Calculated properties

Ba2GaSn3H in P3m1
functional: r²SCAN+rVV10
density: 5.80 g/cm³
energy above competing phases: 8 meV/atom
cohesive energy: 3.56 eV/atom

coesite (silicon dioxide)
functional: r2SCAN
density: 2.90 g/cm³
energy above competing phases: 14 meV/atom
cohesive energy: 6.46 eV/atom
experimental value: density = 2.59 g/cm³ (α-moganite), cohesive energy = 1853.9 kJ/mol (coesite, 298 K, enthalpy of atomisation from thermochemical data)

K1 S2 Se4 Th2 in Immm
functional: r²SCAN+rVV10
density: 5.96 g/cm³
energy above competing phases: -16 meV/atom
cohesive energy: 5.18 eV/atom
states at Fermi level: 0.07 per eV per atom

Al18 Hf2 Th1 W2 in Fd-3m
functional: r2SCAN
density: 6.18 g/cm³
energy above competing phases: 53 meV/atom
cohesive energy: 4.58 eV/atom
states at Fermi level: 0.52 per eV per atom

Li3 Mg2 O6 Ta1 in C2/c, spin-restricted
functional: r2SCAN
density: 5.19 g/cm³
cohesive energy: 5.55 eV/atom

Au2 H4 Li1 V3 in P4/mmm
functional: r2SCAN
density: 9.15 g/cm³
energy above competing phases: 57 meV/atom
cohesive energy: 3.43 eV/atom
states at Fermi level: 0.37 per eV per atom

Ce1 Cs1 Cu1 S3 in Cmcm
functional: r2SCAN
density: 4.42 g/cm³
energy above competing phases: -106 meV/atom
cohesive energy: 4.53 eV/atom

LiAs in P3221
functional: r²SCAN+D4
density: 3.81 g/cm³
states at Fermi level: 0.003 per eV per atom
experimental value: LiAs (monoclinic, P21/c): density = 3.77 g/cm³ (X-ray)

MgGa2S4 (magnesium gallium sulfide) in I-4
functional: r2SCAN
density: 3.12 g/cm³
energy above competing phases: 6 meV/atom
cohesive energy: 3.82 eV/atom

Ag1 Br5 La2 S1 in Cm
functional: r2SCAN
density: 4.92 g/cm³
cohesive energy: 4.17 eV/atom

Hf3 Pd1 Ru2 in P-3m1
functional: r2SCAN
density: 13.54 g/cm³
energy above competing phases: 78 meV/atom
cohesive energy: 6.69 eV/atom
states at Fermi level: 0.67 per eV per atom

chalcopyrite cadmium tin diarsenide
functional: r²SCAN+rVV10
density: 5.66 g/cm³
energy above competing phases: -52 meV/atom
cohesive energy: 2.91 eV/atom
states at Fermi level: 0.00 per eV per atom
experimental value: density = 5.72 g/cm³ (chalcopyrite)

ThNF in P4/nmm
functional: r²SCAN+rVV10
density: 9.24 g/cm³
energy above competing phases: 10 meV/atom
cohesive energy: 7.18 eV/atom

Al1 B3 O7 Rb2 in P21/c
functional: r2SCAN
density: 3.24 g/cm³
energy above competing phases: 28 meV/atom
cohesive energy: 6.01 eV/atom

La2PSe in R-3m
functional: r²SCAN+rVV10
density: 5.77 g/cm³
energy above competing phases: -11 meV/atom
cohesive energy: 5.80 eV/atom
states at Fermi level: 0.39 per eV per atom

CsAsO2 (caesium metaarsenite) in Pbcm
functional: r2SCAN
density: 4.38 g/cm³
energy above competing phases: -6 meV/atom
cohesive energy: 3.93 eV/atom

Cu1 In1 Pt2 in P4/mmm
functional: r2SCAN
density: 15.31 g/cm³
cohesive energy: 4.84 eV/atom
states at Fermi level: 0.255 per eV per atom

Al1 Mg1 Rh2 in Fm-3m
functional: r2SCAN
density: 7.75 g/cm³
energy above competing phases: -13 meV/atom
cohesive energy: 4.94 eV/atom
states at Fermi level: 0.27 per eV per atom

N3 V1 Zn2 in Cmc21
functional: LDA
density: 5.64 g/cm³

Be1 H4 Na2 in P21/m
functional: r2SCAN
density: 1.20 g/cm³
energy above competing phases: 6 meV/atom
cohesive energy: 2.49 eV/atom

RbCu3Br4 in I222
functional: r²SCAN+rVV10
density: 4.55 g/cm³
energy above competing phases: 48 meV/atom
cohesive energy: 3.11 eV/atom

Al2O3 (aluminium oxide) in Pna21
functional: r2SCAN
density: 3.77 g/cm³
energy above competing phases: 24 meV/atom
cohesive energy: 6.43 eV/atom
experimental value: density = 3.72 g/cm³ (κ); Al2O3 (phase not stated): cohesive energy = 728.32 kcal/mol, or 6.3166 eV per atom (0 K)

LuNiGa2 in Cmcm
functional: r2SCAN
density: 9.54 g/cm³
energy above competing phases: -43 meV/atom
cohesive energy: 4.35 eV/atom
states at Fermi level: 0.33 per eV per atom

K2TeI2Br4 in I4/m
functional: r²SCAN+rVV10
density: 4.05 g/cm³
energy above competing phases: 11 meV/atom
cohesive energy: 2.51 eV/atom